First-principles data

formula	space group	case	theory	conduction-band effective mass [mₑ]
trigonal MoSeTe	#164	2D slab, 4 layers	r2SCAN+D3(BJ)	0.59
Mg2CdSe2S	Cmc21	-	PBEsol	0.18
Zr2IrAuSn2	R3m	-	PBE	0.62
monoclinic TiSn<sub>3</sub>S<sub>7</sub>Se	#8	-	PBE+D3(BJ)	0.75